DFT results

Pd3Ag4 (Immm) by WC => density of states within about 0.4 eV of the Fermi level 0.450 states/eV per atom
chromium metal(3 1 1) slab (Im-3m, #229), 5.5 Å film by DFT-PBEsol => density of states within about 0.2 eV of the Fermi level 1.056 states/eV per atom